{"formula": "Ga₂AlAsSe₃(001) slab", "sg": "#8", "case": "half a layer of Ga termination above Se, from the bulk band edges", "xc": "r²SCAN+rVV10", "E_vac − E_CBM [eV]": 4.4}
{"formula": "wurtzite gallium(III) nitride", "case": "defect pair of phosphorus substituting for nitrogen and interstitial fluorine", "xc": "HSE06", "(+3/+1) level relative to the valence band maximum [eV]": 0.95, "(+3/+1) level's depth below the conduction band minimum [eV]": 2.25, "(+1/−1) level relative to the valence band maximum [eV]": 1.50, "(+1/−1) level's depth below the conduction band minimum [eV]": 1.70}
{"formula": "Ba₅Sn₃", "sg": "#140", "case": "neutral barium-site vacancy, Wyckoff 4c, x = 0, y = 0, z = 0, barium-rich", "xc": "r²SCAN", "formation energy before relaxation [eV]": 2.36}
{"formula": "Rb₂Li₂SiO₄", "sg": "#2", "case": "silicon antisite on the lithium site, crystallographic site 2i, (x, y, z) = (0.43, 0.19, 0.44)", "xc": "DD-RSH-CAM", "(+3/+1) level relative to the valence band maximum [eV]": 4.36, "(+3/+1) level's depth below the conduction band minimum [eV]": 3.88}
{"formula": "Cu2MgSiTe3S", "sg": "Cm", "case": "Co on Mg's site, in the growth that favours it most", "xc": "r²SCAN+rVV10 with HSE06 band edges", "defect formation energy at mid-gap [eV]": 1.16}
{"formula": "hexagonal boron nitride", "case": "interstitial silver diffusion, 1+ charge state", "xc": "RPA+ on r²SCAN's orbitals", "remark": "In this method r2SCAN's two structures are level within 0.03 eV, so they probably aren't its own minimum and saddle, and its own barrier may be higher; this method missed its lab check", "barrier height for (0 0 1) in-plane migration [eV]": 0.02}
{"formula": "Bi₃ScO₆", "sg": "#148", "case": "tin substituting for bismuth", "xc": "r²SCAN with HSE06 band edges", "zero-phonon line energy E_ZPL for capture of a hole by the defect with charge -1 [eV]": 1.78, "dFC (hole capture, initial charge state -1) [eV]": 1.04, "average phonon energy ⟨ħω⟩ for hole trapping at a defect of charge -1 [meV]": 42, "lower bound on the Huang–Rhys factor S for hole capture in charge state -1": 24.6, "crossing-point barrier for nonradiative multiphonon hole capture by the center in charge state -1 [eV]": 0.13, "PL peak position for radiative hole capture by the -1 charge state [eV]": 0.74}
{"formula": "BaIr2B2", "sg": "I4/mmm", "case": "(101) surface, ending in B over Ir", "xc": "r²SCAN", "isotropic part of the surface stress tensor (positive for tension) [N/m]": -1.0}